Calculated properties

Task: estimate the r2SCAN+rVV10 result for (cyclopentadienyl)trimethoxohafnium adsorbed on a full inhibitor layer of aniline (bound by aniline → C6H6N* + ½ H2; 1.9 per nm²) on clean Ru(0001) (1.57 nm² periodic slab model) (remark: not checked against measurements).
Answer: energy change on adsorption of the intact molecule (negative if bound) -1.18 eV

Q: What does HSE06-D3(BJ)//r2SCAN+rVV10 give for HfCl4 adsorbed on a full inhibitor layer of benzotriazole (bound by benzotriazole + NH2* → C6H4N3* + NH3; 3.4 per nm²) on amorphous Si3N4, surface groups: 4.3 NH2/nm² + 4.3 NH/nm² (1.16 nm² periodic slab model) (remark: not checked against measurements; one patch of a glass that a learned potential made; the slab has a lower form)?
A: The energy change on adsorption of the intact molecule (negative if bound) is -0.77 eV.

Task: estimate the r2SCAN+rVV10 result for tricarbonyl(trimethylenemethane)ruthenium adsorbed on a full inhibitor layer of bis(dimethylamino)dimethylsilane (bound by SiMe2(NMe2)2 → SiC6H17N2* + ½ H2; 2.0 per nm²) on clean Mo(110) (1.54 nm² periodic slab model) (remark: not checked against measurements; it binds more strongly between the inhibitors).
Answer: energy change on adsorption of the intact molecule (negative if bound) -0.48 eV

Q: What does r2SCAN+rVV10 give for bis(cyclopentadienyl)dihydridomolybdenum adsorbed on a full inhibitor layer of (dimethylamino)trimethylsilane (bound by SiMe3(NMe2) + H* → SiC3H9* + C2H7N; 2.8 per nm²), less one molecule per cell, on a-SiO2 with a surface OH coverage of 4.1 per nm² (1.45 nm² periodic slab model) (remark: not checked against measurements; one patch of a glass that a learned potential made; the slab has a lower form)?
A: The energy change on adsorption of the intact molecule (negative if bound) is -0.71 eV.